Calculated properties

compound & symmetry & system & functional & remark & vacuum work function [eV] \\
\hline
hafnium zinc oxide (Hf$_3$ZnO) & Cmcm, #63 & (110) face, 6.4 Å thick film & r²SCAN & - & 3.57 \\
intermetallic Ta$_5$Mn$_4$Fe(110) surface & P4/mmm, #123 & 6.4 Å thick film & r²SCAN & doubtful & 4.69 \\